At the r2SCAN+rVV10 level, SnBi2S4 in R-3m, #166 shows a bulk modulus of 40 GPa.
According to Boltzmann equation in PET-MAD, on a structure that the potential relaxed and DFT didn't, CuBeF4 in C2/c (temperature: 300) has a proportion of lattice thermal conductivity due to interband phonon tunnelling at room temperature (Boltzmann transport, machine-learned interatomic potential) of 9.12 %, a τ_4ph⁻¹/τ_tot⁻¹ for heat-carrying phonons at room temperature (machine-learned potential, Boltzmann equation) of 10.4 %, a phonon mean free path at 50% cumulative lattice thermal conductivity at room temperature (BTE, machine-learning potential) of 16.1 nm, a lattice thermal conductivity κa at room temperature (Boltzmann transport, ML potential) of 4.59 W/m-K, a κ_lat along the b axis at room temperature from the phonon Boltzmann equation with a machine-learned potential of 4.10 W/m-K and a κph ∥ c (300 K, BTE, ML potential) of 3.50 W/m-K.